At the r²SCAN level, As2 C1 K2 (space group C2/m) shows a harmonic mean of the directional hole effective masses of 1.257 m_e.
At the GGA-PBEsol level, FePt6Au (space group I4/mmm) shows an E_form of -0.03 eV per atom.
According to GGA-PBEsol, wolframite-type gallium orthotantalate has a static εr of 22.5.
At the GGA-PBEsol level, In1 O4 Ru1 (space group P2₁/c) (remark: doubtful) shows an E_form of -1.19 eV per atom.
According to optB88-vdW, C₁₀H₁₈Br₂N₄S₂Sn (space group P1̄) (at 2 GPa) has a calculated energy band gap of 3.43 eV.
At the r²SCAN level, Nb2 O10 Ta1 V1 (space group Cm) (remark: doubtful) shows a conduction-band effective mass of 0.71 m_e.
According to SOGGA, ordered SnS₁.₂₅Se₀.₅Te₀.₂₅ (space group P3m1) (remark: doubtful: it includes the strain energy of another functional's geometry) has an E_form of -0.36 eV per atom.
At the r²SCAN level, Ag2 S3 Si1 (space group Cmc2₁) shows a mean atomic volume of 21.2 Å³/atom.
At the HSE06 level, N6 Zn1 (space group C2) (-2% biaxial strain in the (001) plane) shows a mean atomic volume of 14.5 Å³/atom.
According to GGA-PBEsol, Al1 Ba1 Br6 (space group Fm3̄m) has a calculated energy band gap of 0.00 eV.
At the GGA-PBEsol level, Mg3Zn3S4Te2 (space group P3m1) shows an isotropic shear modulus μ (Hill approximation) of 17.77 GPa, a Young's modulus (Voigt–Reuss–Hill average) of 48.10 GPa, an elastic stiffness coefficient c11 of 81.82 GPa, an elastic stiffness coefficient c12 of 41.08 GPa, an elastic stiffness coefficient c13 of 35.16 GPa and an elastic stiffness coefficient c33 of 107.0 GPa.
At the GGA-PBEsol level, Mg1 N1 Sc2 (space group P6₃/mmc) (+1.5% biaxial strain in the (0001) plane) shows a mean atomic volume of 17.8 Å³/atom.
At the HSE06 level, Mn4TaNbO9 (space group P3c1) (on the lattice of Mg4TaNbO9) shows a largest atomic spin magnetic moment of 4.535 μ_B.
According to WC, Nb1 O8 Ru3 (space group C2/m) (at 10 GPa) has a calculated energy band gap of 0.00 eV.
According to N12, Cd3 Pb3 Se1 Te5 (space group Cm) (remark: doubtful: it includes the strain energy of another functional's geometry) has an E_form of -0.26 eV per atom.
According to LDA, Hf1 Nb1 Se2 Te2 (space group Cm) (remark: doubtful: it includes the strain energy of another functional's geometry) has an E_form of -0.83 eV per atom.
At the mBEEF level, C1 Fe2 La1 Zn2 (space group P4/mmm) shows a density of states within about 0.2 eV of the Fermi energy of 0.559 states/eV per atom, a DOS spin polarization near EF of -40.47 % and a largest atomic spin magnetic moment of 2.450 μ_B.
According to PET-OMat-S (machine-learned potential), Mn3FeCo4 (space group P4/mmm) has a mean atomic volume of 11.7 Å³/atom.
According to MS0, Ge1 Ta1 V1 (space group Imma) has a density of states within about 0.2 eV of the Fermi energy of 0.614 states/eV per atom.
At the GGA-PBEsol level, Cu1 N1 S1 Sn1 (space group R3̄m) shows an E_form of -0.02 eV per atom.
According to PET-OMAD-S (machine-learned potential), ordered Ta₀.₅Nb₀.₅C (space group C2/m) has an E_form of -0.45 eV per atom.
According to PET-OMAD-S (machine-learned potential), As1 Rh3 Zn2 (space group P3̄m1) has an E_form of -0.43 eV per atom.
At the HSE06+D3 level, C₁₄H₄Te₁₂ (space group P2₁) shows a calculated energy band gap of 1.31 eV.
According to r²SCAN, Sb2 Sc4 Se1 Sn1 (space group I4̄2m) (remark: doubtful) has a harmonic mean of the directional hole effective masses of 1.174 m_e.